Calculated properties

Q: What does HSE06 on r2SCAN geometries give for a Zn atom (bonded to 4 O; 2.42 Å from the defect) at interstitial H (charge -1; as a hydroxyl; nearest metals Zn at 2.4 Å, Zn at 2.4 Å, Zn at 2.7 Å, Zn at 2.9 Å and Ga at 3.3 Å) in a-Ga-Zn-O (cation ratio Ga:Zn = 1:2) (remark: such values missed their lab check; a learned potential made the glass; metals trap two of the electrons, and in HSE06 such forms are almost never as stable as charge +1; includes a lasting rearrangement of the glass)?
A: The quadrupole coupling C_Q of ⁶⁷Zn is 17.0 MHz.

Task: estimate the LAK on r2SCAN geometries result for a Zn atom (bonded to 4 O; 2.67 Å from the defect) at interstitial H (charge +1; as a hydroxyl; nearest metals Zn at 2.5 Å, Ga at 2.5 Å, Zn at 2.5 Å, Zn at 2.6 Å and Zn at 2.7 Å) in a-Ga-Zn-O (cation ratio Ga:Zn = 1:5) (remark: such values missed their lab check; a learned potential made the glass).
Answer: quadrupole coupling C_Q of ⁶⁷Zn 32.7 MHz

Q: What does HSE06 on r2SCAN geometries give for a Zn atom (bonded to 4 O; 2.94 Å from the defect) at interstitial H (charge +1; as a hydroxyl; nearest metals Zn at 2.4 Å, Zn at 2.4 Å, Zn at 2.5 Å, In at 2.8 Å and Ga at 2.8 Å) in amorphous In-Ga-Zn-O (In:Ga:Zn = 1:3:6) (remark: such values missed their lab check; a learned potential made the glass; includes a lasting rearrangement of the glass; the sign means little, as η is near 1)?
A: The quadrupole coupling C_Q of ⁶⁷Zn is -14.5 MHz.

Q: What does r2SCAN give for a Zn atom (bonded to 4 O; 3.23 Å from the defect) at an O vacancy (charge +2; the missing O was bonded to 2 In and 1 Zn; nearest metals In at 2.3 Å, Zn at 2.6 Å, Zn at 2.8 Å, In at 2.9 Å and Zn at 3.2 Å) in amorphous In-Ga-Zn-O (In:Ga:Zn = 2:1:2) (remark: such values missed their lab check; a learned potential made the glass)?
A: The quadrupole coupling C_Q of ⁶⁷Zn is -19.6 MHz and the field-gradient asymmetry η is 0.69.

Q: What does r2SCAN give for a Zn atom (bonded to 4 O; 3.68 Å from the defect) at an O vacancy (charge +2; the missing O was bonded to 2 In and 2 Zn; nearest metals Zn at 1.9 Å, In at 1.9 Å, Zn at 2.0 Å, In at 2.5 Å and Zn at 3.0 Å) in a-In-Zn-O (cation ratio In:Zn = 1:2) (remark: such values missed their lab check; a learned potential made the glass)?
A: The quadrupole coupling C_Q of ⁶⁷Zn is -12.0 MHz and the field-gradient asymmetry η is 0.80.

Q: What does r2SCAN give for a Zn atom (bonded to 4 O at 1.93 to 2.02 Å) in amorphous In-Ga-Zn-O (In:Ga:Zn = 5:1:6) (pristine, quenched model 6) (remark: such values missed their lab check; a learned potential made the glass)?
A: The quadrupole coupling C_Q of ⁶⁷Zn is 18.5 MHz and the field-gradient asymmetry η is 0.56.

Task: estimate the r2SCAN result for a Zn atom (bonded to 4 O at 1.95 to 2.10 Å) in a-Ga-Zn-O (cation ratio Ga:Zn = 1:1) (pristine, quenched model 7) (remark: such values missed their lab check; a learned potential made the glass).
Answer: quadrupole coupling C_Q of ⁶⁷Zn -22.1 MHz and field-gradient asymmetry η 0.62

Task: estimate the LAK on r2SCAN geometries result for a Zn atom (bonded to 3 O; 2.50 Å from the defect) at two interstitial H from a split H2 (charge 0; as one H on metal and a hydroxyl; the metals nearest to either H are Zn at 1.6 Å, Ga at 2.5 Å, Zn at 2.5 Å, Ga at 3.2 Å and In at 3.7 Å) in low-density a-InGaZnO$_4$ (ρ = 4.75 g/cm³) (remark: such values missed their lab check; a learned potential made the glass).
Answer: quadrupole coupling C_Q of ⁶⁷Zn 55.4 MHz

Q: What does HSE06 on r2SCAN geometries give for a Zn atom (bonded to 4 O; 3.36 Å from the defect) at interstitial H (charge +1; as a hydroxyl; nearest metals Ga at 2.4 Å, Ga at 2.4 Å, Ga at 2.8 Å, Ga at 3.0 Å and Ga at 3.1 Å) in a-Ga-Zn-O (cation ratio Ga:Zn = 5:1) (remark: such values missed their lab check; a learned potential made the glass)?
A: The quadrupole coupling C_Q of ⁶⁷Zn is -17.1 MHz.

Q: What does HSE06 on r2SCAN geometries give for a Zn atom (bonded to 3 O and 1 H; to 4 O without the defect; 1.74 Å from the defect) at interstitial H (charge -1; as H on metal; nearest metals Zn at 1.7 Å, Zn at 1.7 Å, Zn at 1.7 Å, Zn at 3.3 Å and Zn at 3.4 Å) in a-In-Zn-O (cation ratio In:Zn = 1:5) (remark: such values missed their lab check; a learned potential made the glass; usually not the lowest form at this charge)?
A: The quadrupole coupling C_Q of ⁶⁷Zn is -20.2 MHz.

Task: estimate the LAK on r2SCAN geometries result for a Zn atom (bonded to 4 O; 3.47 Å from the defect) (the higher in coupling of 2 such) at an O vacancy (charge 0; the missing O was bonded to 2 Ga and 2 Zn; nearest metals Ga at 1.5 Å, Ga at 1.6 Å, Zn at 2.5 Å, Zn at 2.8 Å and Zn at 3.3 Å) in amorphous In-Ga-Zn-O (In:Ga:Zn = 1:1:4) (remark: such values missed their lab check; a learned potential made the glass; includes a lasting rearrangement of the glass).
Answer: quadrupole coupling C_Q of ⁶⁷Zn 12.5 MHz

Q: What does HSE06 on r2SCAN geometries give for a Zn atom (bonded to 5 O at 1.95 to 2.16 Å) in amorphous In-Ga-Zn-O (In:Ga:Zn = 2:1:3) (pristine, quenched model 4) (remark: such values missed their lab check; a learned potential made the glass)?
A: The quadrupole coupling C_Q of ⁶⁷Zn is 9.9 MHz.

Q: What does r2SCAN give for a Zn atom (bonded to 4 O; 2.75 Å from the defect) at interstitial H (charge -1; as a hydroxyl; nearest metals Ga at 2.5 Å, Zn at 2.6 Å, Ga at 2.7 Å, Zn at 2.7 Å and Zn at 2.9 Å) in a-Ga-Zn-O (cation ratio Ga:Zn = 2:1) (remark: such values missed their lab check; a learned potential made the glass; metals trap two of the electrons; includes a lasting rearrangement of the glass)?
A: The quadrupole coupling C_Q of ⁶⁷Zn is 25.4 MHz and the field-gradient asymmetry η is 0.69.

Task: estimate the r2SCAN result for a Zn atom (bonded to 4 O at 1.95 to 2.09 Å) in amorphous In-Zn oxide (In:Zn = 1:3) (defect-free, quenched sample 6) (remark: such values missed their lab check; a learned potential made the glass).
Answer: quadrupole coupling C_Q of ⁶⁷Zn 48.3 MHz and field-gradient asymmetry η 0.24

Q: What does HSE06 on r2SCAN geometries give for a Zn atom (bonded to 4 O; 3.55 Å from the defect) at an O vacancy holding one H (charge -1; as H on metal; the missing O was bonded to 1 In, 1 Ga and 2 Zn; nearest metals Ga at 1.7 Å, Zn at 1.9 Å, Zn at 1.9 Å, In at 2.6 Å and Ga at 3.2 Å) in amorphous In-Ga-Zn-O (In:Ga:Zn = 4:2:3) (remark: such values missed their lab check; a learned potential made the glass; metals trap two of the electrons, and in HSE06 such forms are almost never as stable as charge +1)?
A: The quadrupole coupling C_Q of ⁶⁷Zn is -27.5 MHz.

Q: What does r2SCAN give for a Zn atom (bonded to 4 O at 1.90 to 2.03 Å) (the higher in coupling of 2 such) in amorphous In-Ga-Zn-O (In:Ga:Zn = 1:1:2) (pristine, quenched model 8) (remark: such values missed their lab check; a learned potential made the glass)?
A: The quadrupole coupling C_Q of ⁶⁷Zn is -17.5 MHz and the field-gradient asymmetry η is 0.55.

Q: What does r2SCAN give for a Zn atom (bonded to 5 O; to 4 O without the defect; 2.87 Å from the defect) at interstitial H (charge +1; as a hydroxyl; nearest metals Ga at 2.4 Å, Ga at 2.5 Å, Zn at 2.9 Å, In at 3.1 Å and Ga at 3.2 Å) in amorphous In-Ga-Zn oxide (In:Ga:Zn = 1:2:1) (remark: such values missed their lab check; a learned potential made the glass)?
A: The quadrupole coupling C_Q of ⁶⁷Zn is 16.0 MHz and the field-gradient asymmetry η is 0.81.

Task: estimate the HSE06 on r2SCAN geometries result for a Zn atom (bonded to 4 O; 3.31 Å from the defect) at an O vacancy holding two H (charge +2; as one H on metal and a hydroxyl; the missing O was bonded to 2 In and 2 Zn; nearest metals In at 1.9 Å, Zn at 2.1 Å, Zn at 2.2 Å, In at 2.6 Å and Zn at 3.7 Å) in amorphous In-Ga-Zn-O (In:Ga:Zn = 5:1:3) (remark: such values missed their lab check; a learned potential made the glass; the sign means little, as η is near 1).
Answer: quadrupole coupling C_Q of ⁶⁷Zn -23.2 MHz

Task: estimate the r2SCAN result for a Zn atom (neighbours O at 2.02, 2.05, 2.07, 2.11 and 2.42 Å; H at 1.85 Å; nearest metal Ga at 2.82 Å; 1.85 Å from the defect) at interstitial H (charge -1; as H on metal; nearest metals Zn at 1.9 Å, Ga at 2.0 Å, In at 2.1 Å, In at 3.1 Å and In at 3.1 Å) in amorphous In-Ga-Zn-O (In:Ga:Zn = 10:1:1) (remark: such values missed their lab check; a learned potential made the glass; usually not the lowest form at this charge).
Answer: quadrupole coupling C_Q of ⁶⁷Zn 17.2 MHz and field-gradient asymmetry η 0.68